First-principles data

A Si-site vacancy paired with B on the Si site (VSi–BSi) in 3C-SiC (3C polytype, charge -1, spin 1, about Cs symmetry, nucleus: C with 1 B at 1.79 Å and 3 Si at 1.88 Å, 6.25 Å from the atom with the most spin) was studied in PBEsol on HSE06 geometries (remark: the ground state is unsure; may be spin-contaminated), where its isotropic HFCC for ¹³C equals -6.73 MHz, its ¹³C anisotropic hyperfine parameter b (A∥ = a + 2b) equals -0.80 MHz and its Voronoi spin population of the atom equals -0.019 electrons. Within HSE, a substitutional Cd atom (CdC) in cubic diamond (C) (charge -1, spin 1/2, about C3v symmetry, nucleus: C with 4 C at 1.49 to 1.56 Å, 1.49 Å from the atom with the most spin, mean of 3 alike) is found to have an isotropic HFCC for ¹³C of -19.8 MHz, a ¹³C anisotropic hyperfine parameter b (A∥ = a + 2b) of 1.01 MHz, a Voronoi spin population of the atom of -0.002 electrons, an atomic s spin population ρs (PAW sphere) of -0.003 electrons and a local p-channel spin population (PAW-sphere projection) of -0.010 electrons.